Within r²SCAN, LaMg$_{10}$Ag$_2$ (Fmmm) is found to have an average volume of lanthanum atoms by Bader partitioning of 29.3 Å3, an average volume of magnesium atoms by Bader partitioning of 14.8 Å3 and an average volume of silver atoms by Bader partitioning of 42.2 Å3.

Co6RhIr (P-6m2) was studied in r²SCAN, where its density of states at the Fermi level equals 0.72 per eV per atom.

ErCu3O8Se2Cl (Pmmn, #59) was studied in r²SCAN, where its total magnetic moment μ$_{tot}$ excluding 4f electrons equals 3 μB per formula unit and its μ₀M (excl. 4f moments) equals 0.17 T.

ZnSbF5 (Cc) was studied in r²SCAN, where its abs(C$_Q$) for Sb equals 346 MHz and its position of the highest-frequency peak in the antimony NQR spectrum equals 103 MHz.

CuIn$_5$ (P4/mmm) was studied in r²SCAN, where its nearest-neighbour Cu–In distance equals 2.82 angstrom and its shortest In–In distance equals 3.14 angstrom.

Within r²SCAN, La$_2$PdGe$_3$ (Fmmm) is found to have a real relative permittivity (n² − k²) at 633 nm of 3.7 and a dielectric loss factor ε″ at 633 nm wavelength of 17.

Within r2SCAN+rVV10, KGdThTe6 (Amm2) is found to have a saturation magnetic polarisation J$_s$ of 0.25 T.

La$_2$FeCuC (P4/mmm) was studied in r²SCAN, where its number of 3d electrons per copper atom in filled states equals 9.7, its Cu 3d-band center vs. E$_F$ (occupied states) equals -2.85 eV, its number of 2p electrons per carbon atom in filled states equals 3.4 and its C 2p-band center vs. E$_F$ (occupied states) equals -2.68 eV.

Within r²SCAN, Sr3HfRuO7 (I4mm) is found to have a plasma frequency of 1.86 eV, a root-mean-square Fermi velocity of 2.94 ×10⁵ m/s, a product of resistivity and mean free path of 47.6 ×10⁻¹⁶ Ω m², an ω$_p$,min of 0.16 eV, an ω$_p$,max of 2.27 eV and a ρλ product along the best axis of 31.9 ×10⁻¹⁶ Ω m².

Within r2SCAN+rVV10, Sr$_4$Ca$_2$Bi$_5$ (Ibam) is found to have an E$_f$ of -1.01 eV per atom.

Sb$_2$As (C2/m) was studied in r2SCAN+rVV10, where its intensity reflection coefficient at 450 nm equals 86 %, its intensity reflection coefficient at 550 nm equals 85 %, its intensity reflection coefficient at 633 nm equals 85 % and its intensity reflection coefficient at 650 nm equals 85 %.

C$_{22}$H$_{42}$Si$_2$ (P-1) was studied in HSE, where its theoretical electronic band gap equals 4.60 eV.